At the HSE06 level, a Mo_{Zn} center in wurtzite ZnO in #186 (charge +2, spin 1, about C3v symmetry, nucleus: Zn with 4 O at 1.93 to 2.05 Å, 3.36 Å from the atom with the most spin, mean of 6 alike) (remark: the isotropic part lacks core polarization) shows a principal ⁶⁷Zn hyperfine value (smallest in size) of 1.45 MHz, a principal ⁶⁷Zn hyperfine value (middle in size) of 1.54 MHz and a principal ⁶⁷Zn hyperfine value (largest in size) of 1.95 MHz.
According to HSE06, Zn_{Ga}-H_{i} in β-Ga2O3 in #12 (charge +1, spin 1/2, on the Ga site with 4 O at a mean 1.84 Å, about C1 symmetry, nucleus: Zn with 4 O at 1.84 to 2.04 Å, part of the defect, 2.01 Å from the atom with the most spin) (remark: the isotropic part lacks core polarization) has a principal ⁶⁷Zn hyperfine value (smallest in size) of -11.1 MHz, a principal ⁶⁷Zn hyperfine value (middle in size) of -11.8 MHz and a principal ⁶⁷Zn hyperfine value (largest in size) of -15.4 MHz.